DFT results

An O atom (in C4H13N2O3Si; bonded to H and O; accepting an H bond from O, donating an H bond to O) of the adsorbed product of the step O-SiH(NMe2)2* + O3 → O-Si(NMe2)2(OOOH)* (earlier: SiH(NMe2)3 binds at O-H and loses NMe2 as HNMe2) on α-cristobalite SiO₂(101) surface with 4.9 single silanol groups per nm² (coverage 0.61 per nm²) was studied in r²SCAN+rVV10 (remark: the product may have lower forms), where its bond length d(O-H) equals 0.98 Å, its d(O–O) equals 1.41 Å, its hydrogen-bond distance to the H of the donor O–H group equals 1.98 Å, its H···acceptor distance of the hydrogen bond donated to O equals 2.20 Å and its vertical offset Δz from the highest non-H atom of the pre-adsorption surface equals 1.3 Å.
Within LDA on r²SCAN+rVV10 geometries, a slab of Pca2_1 Hf₀.₅Zr₀.₅O₂(111) in contact on both sides with the (111) surface of short-circuited iridium electrodes (6 cation planes thick, ordered alloy, fcc Ir strained to fit the film, abrupt single-domain model, polarization counted from cubic fluorite, with 1 O removed for each outermost cation at its top interface, at the bottom electrode) (remark: the same calculation in r2SCAN+rVV10 missed its lab check; includes any change in the interface's bonding) is found to have an electron barrier change ΔΦn upon polarization switching (away from the electrode minus toward it) of -0.18 eV.
Within PBEsol ΔSCF on r²SCAN+rVV10 geometries, an O atom (bonded to C, and to 2 Hf of the surface) of intact adsorbed Cr(CO)6 on OH-terminated m-HfO₂(1̄11) (terminal OH: 2.3 nm⁻², bridging OH: 2.3 nm⁻²) (coverage 0.76 per nm²) (remark: not checked against measurements; a bond of the surface opens; less sure, as electrons probably drifted into a level that the hole pulls down) is found to have an O 1s XPS chemical shift referenced to the O atom bonded to C in the free Cr(CO)₆ molecule of -3.04 eV.
the aqueous cleavage of the Si-O bond of Si(OSiH3)3-OH (a cluster model of SiO2) by water (helped by HF) (3 further explicit waters, etchant at 1 mol/L, associative path) was studied in ωB97M-V/SMD//B3LYP-D4 (remark: this method missed its lab check; the change with temperature is unreliable), where its Δ‡G at 80 °C (greatest increase from the reactants or any preceding local minimum) equals 96.3 kJ/mol and its per-bond log10 TST rate (rate in s⁻¹) for 1 M etchant at T = 80 °C equals -1.4.
Within HSE06, an O atom (bonded to 3 Hf at 2.03 to 2.14 Å; 2.8 Å from the defect's centre; 7.2 Å into the amorphous HfO2 from the interface) at an O vacancy (charge 0; 6.6 Å into the amorphous HfO2 from the interface) in a stack of HfO₂/Si(001) (remark: one small model of the interface) is found to have a ground-state IAO charge of O of -0.74 e.
Within r²SCAN on r²SCAN+rVV10 geometries, a Pca2_1 HfO₂ (111) slab in vacuum (6 cation layers) (polar axis c, 1×2 cell, with 2 × (OH⁻ added on the positive face and H⁺ added on the negative face), doped with 2 La for Hf and 1 O vacancy per 90 Å² cell, dopants in the outermost cation layer at the polarization's negative face) (remark: the same calculation in r2SCAN+rVV10 missed its lab check; includes a lasting rearrangement of the host) is found to have an energy change on moving La from the middle of the film to the given site (negative if favorable) of -1.822 eV per La.
An O atom (of a hydroxyl; neighbours In at 2.07 Å (which has 6 O), In at 2.17 Å (5 O); H at 0.979 Å; 0.98 Å from the defect) at interstitial H (charge +1; as a hydroxyl; nearest metals In at 2.5 Å, In at 2.5 Å, In at 2.7 Å, Zn at 3.0 Å and In at 3.3 Å) in amorphous phase of In-Ga-Zn-O with 2:1:2 cation stoichiometry was studied in r2SCAN (remark: such values missed their lab check; a learned potential made the glass), where its C_Q(¹⁷O) equals -5.48 MHz and its EFG asymmetry parameter η equals 0.61.
Within HSE06 ΔSCF on r²SCAN geometries, Mg on Si's site next to interstitial F in 4H-SiC [P63mc] (4H polytype, charge -1, on the Si site with 4 C at 1.88 to 1.89 Å, atom: C with 1 F at 1.44 Å and 3 Si at 1.87 to 1.88 Å, 1.4 Å from the defect) (remark: such values missed their lab check) is found to have a C 1s core-level shift relative to the same site in the perfect crystal of 1.76 eV and a C 1s XPS chemical shift vs. the mean of all carbon sites in the defect-free crystal of 1.78 eV.